Calculated properties

DFT-HSE06 predicts that substitutional Al on the Sc site (Al$_\text{Sc}$) in bixbyite scandium sesquioxide (in its lowest form at each charge) (remark: the supercell may bias an open shell's anisotropy; not checked against measurements) has a transition level above the valence band top at a hydrostatic volume change of -1.5% (0/-1) of 5.639 eV, a transition level above the valence band top at a hydrostatic volume change of +1.5% (0/-1) of 5.540 eV, a transition level above the valence band top at -2% biaxial strain in the (001) plane in the most favourable orientation (0/-1) of 5.596 eV, a transition level above the valence band top at +2% biaxial strain in the (001) plane in the most favourable orientation (0/-1) of 5.423 eV, a transition level above the valence band top at -1% strain under uniaxial stress along [110] in the most favourable orientation (0/-1) of 5.579 eV and a transition level above the valence band top at +1% strain under uniaxial stress along [110] in the most favourable orientation (0/-1) of 5.548 eV.
r²SCAN+rVV10 predicts that Mo/Cu(100) (single Mo adatom, 0.25 ML I) (remark: the added element's arrangement is assumed) has a distance to the nearest Cu atom (at its lowest site) of 2.73 Å, a height above the clean surface's outermost atom (at its lowest site) of -0.01 Å, a Bader charge (at its lowest site) of 0.87 e and a magnitude of its Hirshfeld spin moment (at its lowest site) of 2.71 μB.
DFT (LDA) predicts that Ruddlesden-Popper Sr3Ti2O7 ((001) film at -0.5% biaxial strain, space group I4/mmm, the ideal Ruddlesden-Popper cell's axes a ≤ b, single domain at 0 K and fixed strain) (remark: the same calculation in r2SCAN+rVV10 missed its lab check) has a mean static permittivity of 71.8, a static permittivity normal to the film of 28.3, a static permittivity along a of 93.6, a static permittivity along b of 93.6 and a static permittivity along c of 28.3.
RPBE on r²SCAN+rVV10 geometries gives an MFM capacitor at V = 0 (film: Pca21 Hf$_{0.5}$Zr$_{0.5}$O$_2$ (001), both electrodes: TiN (111) with Ti termination) (8 cation planes thick, ordered alloy, rock-salt TiN strained to fit the film, abrupt single-domain model, polarization counted from cubic fluorite, with Ti in place of all the outermost cations at its top interface, polarized toward the top interface) (remark: not checked against measurements; sensitive to spin; the film became distorted at an interface; the reference film became distorted at an interface) a shift of the top interface's electron barrier from the stoichiometric interface's of 0.12 eV.
LAK on r²SCAN geometries predicts that an O atom (bonded to 1 In, 1 Ga and 1 Zn; 3.30 Å from the defect) at interstitial H (charge -1; as H on metal; nearest metals Zn at 1.7 Å, Zn at 1.7 Å, Zn at 2.6 Å, Zn at 2.8 Å and Zn at 3.3 Å) in InGaZnO$_4$ with an amorphous structure (remark: such values missed their lab check; a learned potential made the glass; usually not the lowest form at this charge; includes a lasting rearrangement of the glass) has a quadrupole coupling C_Q of ¹⁷O of 4.70 MHz.
r²SCAN+rVV10 gives the reaction Zr* + PMe3(g) → Zr(PMe3)* at a top Zr atom (originally bonded to 6 F) on ZrF$_4$(-111) in the β phase (1.80 nm² cell) (remark: not checked against measurements; a state may be metastable) a reaction energy of the ligand's uptake of -1.25 eV.
DFT-r2SCAN gives Ca-Hf co-doped h-BN-like GaN (25% Ca, 25% Hf of cation sites), constrained to be planar (stress-free, one quasi-random Ga24Ca12Hf12N48 cell) (remark: not checked against measurements) an energy relative to the wurtzite phase of 139.5 meV per formula unit.
RPBE ΔSCF on r²SCAN+rVV10 geometries gives a surface Ru atom (bonded to 6 Al and 4 Ru, and to Cl of the adsorbate; 0.2 Å above the adsorbate-free surface's top heavy atom; one of 4 alike) beside intact adsorbed NbCl5 on clean RuAl(110) slab (coverage 1.00 per nm²) (remark: its lab check passed, but had no case like this; at best metastable, as a reacted form is lower) a core-level Ru 3d5/2 binding-energy shift (relative to the substrate's own line) of 0.26 eV.